{"compound": "monoclinic hafnium zirconium niobium oxide (HfZrNb₂O₈)", "space_group": "P2/m, #10", "method": "BLYP", "remark": "doubtful: it includes the strain energy of another functional's geometry", "heat of formation [eV per atom]": -3.00}
{"compound": "trigonal In₂SeS", "space_group": "P3m1, #156", "method": "PET-OMat-S+D3(BJ) (machine-learned potential)", "heat of formation [eV per atom]": -0.54}
{"compound": "monoclinic Hf₂SiGeO₈", "space_group": "P2/m, #10", "method": "LDA", "remark": "doubtful: it includes the strain energy of another functional's geometry", "heat of formation [eV per atom]": -3.07}
{"compound": "orthorhombic lutetium indium oxide (LuInO₃)", "space_group": "Pnma, #62", "method": "PBE+D3", "heat of formation [eV per atom]": -2.65}
{"compound": "rhombohedral Al₂PAs", "space_group": "R3m, #160", "method": "PBEsol", "heat of formation [eV per atom]": -0.50}
{"compound": "rhombohedral gold indium antimonide (Au₂In₃Sb)", "space_group": "R3m, #160", "method": "PBE", "heat of formation [eV per atom]": -0.11}
{"compound": "orthorhombic CsPbF₂I", "space_group": "Pmmm, #47", "method": "PBE", "heat of formation [eV per atom]": -2.05}
{"compound": "cubic NiWMoAl intermetallic", "space_group": "F4̄3m, #216", "method": "r2SCAN", "remark": "doubtful: it includes the strain energy of another functional's geometry", "heat of formation [eV per atom]": 0.06}
{"compound": "MoNb2CN2", "space_group": "P-6m2", "method": "SCAN", "remark": "doubtful: it includes the strain energy of another functional's geometry", "heat of formation [eV per atom]": -0.75}
{"compound": "tetragonal lead zirconium hafnium oxide (Pb₂ZrHfO₆)", "space_group": "P4/mmm, #123", "method": "rSCAN", "remark": "doubtful: it includes the strain energy of another functional's geometry", "heat of formation [eV per atom]": -2.79}
{"compound": "hexagonal molybdenum rhenium telluride (MoReTe₄)", "space_group": "P6̄m2, #187", "method": "PBEsol", "remark": "doubtful: it includes the strain energy of another functional's geometry", "heat of formation [eV per atom]": -0.05}
{"compound": "tetragonal In₂PSb", "space_group": "P4̄m2, #115", "method": "LDA", "heat of formation [eV per atom]": -0.12}
{"compound": "rock-salt MgO", "experimental value": "formation enthalpy -601.7 kJ/mol (298.15 K, coarse-grained)", "method": "r2SCAN", "heat of formation [eV per atom]": -2.97}
{"compound": "monoclinic yttrium aluminum oxide (YAl₃O₆)", "space_group": "Pm, #6", "method": "MACE-MPA-0 (machine-learned potential)", "heat of formation [eV per atom]": -3.15}
{"compound": "trigonal Ge₂Al₂S₅", "space_group": "P3̄m1, #164", "method": "RPBE", "remark": "doubtful: it includes the strain energy of another functional's geometry", "heat of formation [eV per atom]": -0.52}
{"compound": "rhombohedral lithium molybdenum selenide (LiMoSe₂)", "space_group": "R3̄m, #166", "method": "LAK", "remark": "doubtful: it includes the strain energy of another functional's geometry", "heat of formation [eV per atom]": -0.54}
{"compound": "orthorhombic hafnium titanium silicide (HfTi₃Si₈)", "space_group": "Amm2, #38", "method": "PET-OMAD-S (machine-learned potential)", "heat of formation [eV per atom]": -0.66}
{"compound": "rhombohedral aluminum indium nitride (AlInN₂)", "space_group": "R3̄m, #166", "method": "LDA", "heat of formation [eV per atom]": -0.69}
{"compound": "rhombohedral indium aluminum oxide (InAlO₃)", "space_group": "R3c, #161", "method": "r2SCAN+rVV10", "remark": "doubtful: it includes the strain energy of another functional's geometry", "heat of formation [eV per atom]": -2.63}
{"compound": "cubic calcium vanadium oxide (Ca₃VO₄)", "space_group": "Pm3̄m, #221", "method": "PBEsol", "heat of formation [eV per atom]": -2.62}
{"compound": "WSeTe", "space_group": "P63mc", "method": "PBE", "remark": "doubtful: it includes the strain energy of another functional's geometry", "heat of formation [eV per atom]": -0.21}
{"compound": "trigonal cobalt nickel silicide (CoNi₂Si₆)", "space_group": "P3̄m1, #164", "method": "SevenNet-l3i5 (machine-learned potential)", "heat of formation [eV per atom]": -0.42}
{"compound": "rhombohedral HgZnSTe", "space_group": "R3m, #160", "method": "MS2", "remark": "doubtful: it includes the strain energy of another functional's geometry", "heat of formation [eV per atom]": -0.25}
{"compound": "Ga3Ge2", "space_group": "P4/mbm", "method": "r2SCAN", "heat of formation [eV per atom]": 0.31}